DFT results

- bixbyite La$_{2}$O$_{3}$, N$_{O}$ center: DD-RSH-CAM (remark: r2SCAN misplaces the host's 4f levels; the host's gap may be too wide; this method missed its lab check) transition level above valence band (+2/0) 2.83 eV, transition level below conduction band (+2/0) 3.39 eV, transition level above valence band (0/-1) 3.31 eV, transition level below conduction band (0/-1) 2.90 eV
- β-Si$_{3}$N$_{4}$, Sr$_{Si}$ center: HSE06 (remark: a charge may not be stable; the carriers may be the host's own; the host's gap may be too narrow) transition level above valence band (+4/+3) 0.17 eV, transition level below conduction band (+4/+3) 5.59 eV
- monoclinic HfO$_{2}$ in P2$_{1}$/c, S$_{O}$–Y$_{Hf}$ center, global-minimum configuration found for each charge state: DD-r²SCAN (remark: not checked against measurements) transition level above valence band (+1/-1) 2.66 eV, pressure coefficient of the transition level's height above the valence band (+1/-1) -25 meV/GPa, pressure coefficient of the transition level's depth below the conduction band (+1/-1) 33 meV/GPa
- diamond cubic Si in Fd-3m, Au on Si's site next to interstitial Si, net spin 0 μB at charge +1 and 1 μB at charge 0: HSE06 (remark: it has rearranged away from the named sites; one charge is never the lowest (negative U)) transition level above valence band (+1/0) 0.96 eV, transition level below conduction band (+1/0) 0.18 eV
- Zn2SnO4 in P4122, interstitial Cu: r²SCAN with HSE06 band edges (remark: a lower state may be missing; less sure for a partly filled d or f shell; the host's gap may be too narrow) transition level above valence band (+2/+1) 1.76 eV, transition level below conduction band (+2/+1) 1.51 eV
- cubic Ga$_{7}$AlAs$_{8}$ in F-43m, Ru$_{i}$ center, alloy with ordered site occupancies: r²SCAN with HSE06 band edges (remark: a lower state may be missing; spin-orbit coupling matters here, and is left out; less sure for a partly filled d or f shell; a charge may not be stable) transition level above valence band (+2/+1) 0.28 eV, transition level below conduction band (+2/+1) 1.21 eV
- Si on Sn's site in free-standing monolayer SnSe (puckered): r²SCAN+rVV10 (remark: one charge is never the lowest in HSE06 (negative U); an unsure charge correction; such values missed their lab check) transition level above valence band (+2/+1) 0.21 eV, transition level below conduction band (+2/+1) 1.18 eV, transition level relative to the vacuum level (+2/+1) -4.45 eV
- interstitial metal atom, Ag, in organosilicate low-k dielectric (SiCOH) with [CH3]/[Si] = 2/3, ground-state site in each structural model, averaged over models: r2SCAN (remark: not checked against measurements; the glass is a bond-switching model; inside a band) transition level above valence band (+2/+1) -0.97 eV
- rutile SnO2 in P42/mnm, Cu on Sn's site, net spin 2 μB at charge -1 and 1 μB at charge -2: HISS (remark: this method missed its lab check) transition level above valence band (-1/-2) 2.61 eV, transition level below conduction band (-1/-2) 1.44 eV
- 4H-SiC in P6$_{3}$mc, Sc$_{Si}$–O$_{i}$ center, global-minimum configuration found for each charge state: HSE06 (remark: not checked against measurements) transition level above valence band (0/-1) 1.16 eV, pressure coefficient of the transition level's height above the valence band (0/-1) 2 meV/GPa, pressure coefficient of the transition level's depth below the conduction band (0/-1) 0 meV/GPa
- wurtzite GaN in P63mc, Ca on Ga's site next to P on N's site, in its lowest form at each charge: DD-r²SCAN (remark: the pair may not be bound; not checked against measurements) transition level above valence band (0/-1) 1.35 eV, pressure coefficient of the transition level's height above the valence band (0/-1) 0 meV/GPa, pressure coefficient of the transition level's depth below the conduction band (0/-1) 37 meV/GPa
- cubic SrTiO$_{3}$, Au$_{Ti}$ center: HSE06 (remark: spin-orbit coupling matters here, and is left out; less sure for a partly filled d or f shell; the host's gap is unsure) transition level above valence band (+1/-1) 1.81 eV, transition level below conduction band (+1/-1) 1.52 eV, transition level above valence band (-1/-3) 2.37 eV, transition level below conduction band (-1/-3) 0.96 eV
- anatase TiO2 in I41/amd, vanadium (V, which isn't a vacancy) on Ti's site, net spin 1 μB at charge +2 and 0 μB at charge +1: r2SCAN (remark: the same atoms are lower as another defect; one charge would lose its carrier to a band; the host itself traps this carrier about as well; this method missed its lab check) transition level above valence band (+2/+1) 0.00 eV, transition level below conduction band (+2/+1) 2.53 eV
- isolated N adatom on an unsupported 1T-SnSe$_{2}$ monolayer: HSE06 (remark: depends on the cell's size; the same atoms are lower as another defect; a charge is only barely stable; such values missed their lab check) transition level above valence band (0/-1) 1.39 eV, transition level below conduction band (0/-1) 0.14 eV, transition level relative to the vacuum level (0/-1) -5.19 eV
- orthorhombic Si$_{2}$CN$_{4}$ in Aea2, Pt$_{C}$ center: DD-RSH-CAM (remark: spin-orbit coupling matters here, and is left out; less sure for a partly filled d or f shell; the carriers may be the host's own; a charge may not be stable) transition level above valence band (+2/+1) 0.36 eV, transition level below conduction band (+2/+1) 7.10 eV, transition level above valence band (-2/-3) 5.59 eV, transition level below conduction band (-2/-3) 1.87 eV, transition level above valence band (-3/-4) 6.52 eV, transition level below conduction band (-3/-4) 0.93 eV
- zinc blende AlAs in F-43m, Be$_{Al}$–Be$_{Al}$ center, global-minimum configuration found for each charge state: DD-r²SCAN (remark: not checked against measurements) transition level above valence band (0/-1) 0.33 eV, pressure coefficient of the transition level's height above the valence band (0/-1) -40 meV/GPa, pressure coefficient of the transition level's depth below the conduction band (0/-1) 22 meV/GPa
- sapphire (Al$_{2}$O$_{3}$), Hf$_{Al}$–Zr$_{Al}$ center, global-minimum configuration found for each charge state: DD-r²SCAN (remark: its two charges lie on unlike sites or axes; not checked against measurements) transition level above valence band (0/-1) 8.02 eV, pressure coefficient of the transition level's height above the valence band (0/-1) 21 meV/GPa, pressure coefficient of the transition level's depth below the conduction band (0/-1) 29 meV/GPa
- rutile GeO2 in P42/mnm, Cu on Ge's site, net spin 2 μB at charge -1 and 1 μB at charge -2: HSE06 transition level above valence band (-1/-2) 2.47 eV, transition level below conduction band (-1/-2) 1.30 eV
- alpha-quartz SiO$_{2}$, C$_{Si}$–H$_{i}$ center, total magnetic moment 1 μB for q = 0 and 0 μB for q = -1, metastable configuration at q = 0: HISS (remark: one charge is never the lowest (negative U); this method missed its lab check) transition level above valence band (0/-1) 5.32 eV, transition level below conduction band (0/-1) 3.65 eV
- extra calcium atom in a borosilicate glass with four B to 15 Si atoms, ground-state site in each structural model, averaged over models: DD-PBE0 on r²SCAN geometries (remark: not checked against measurements; the glass is a bond-switching model) transition level above valence band (+2/0) 6.45 eV
- HfZrO$_{4}$ in Pc, Al$_{Zr}$–Ti$_{Hf}$ center, ordered phase of the alloy, minimum-energy defect configuration at each q: DD-r²SCAN (remark: its two charges lie on unlike sites or axes; not checked against measurements) transition level above valence band (-1/-2) 4.29 eV, pressure coefficient of the transition level's height above the valence band (-1/-2) 25 meV/GPa, pressure coefficient of the transition level's depth below the conduction band (-1/-2) -12 meV/GPa
- h-BN, O$_{N}$ center, spin state with total moment 0 μB for defect charge +1 and 1 μB for defect charge 0: HISS (remark: this method missed its lab check) transition level above valence band (+1/0) 5.32 eV, transition level below conduction band (+1/0) 0.94 eV [measured: BN (hexagonal, P63/mmc): defect level below the conduction band = 0.56 eV (for O, donor, O on N site, temperature-dependent resistivity)]
- two Cl-for-S substitutions on adjacent sites of one S plane in free-standing 2H-phase monolayer MoS$_{2}$: r²SCAN+rVV10 + SOC (remark: such values missed their lab check) transition level above valence band (0/-1) 2.04 eV, transition level below conduction band (0/-1) -0.32 eV, transition level relative to the vacuum level (0/-1) -4.08 eV
- YAG (Y$_{3}$Al$_{5}$O$_{12}$) in Ia-3d, Ni$_{Y}$ center: r²SCAN with HSE06 band edges (remark: less sure for a partly filled d or f shell; the host's gap may be too narrow; this method missed its lab check) transition level above valence band (+1/0) 1.11 eV, transition level below conduction band (+1/0) 5.15 eV, transition level above valence band (0/-1) 1.81 eV, transition level below conduction band (0/-1) 4.44 eV, transition level above valence band (-1/-2) 5.08 eV, transition level below conduction band (-1/-2) 1.17 eV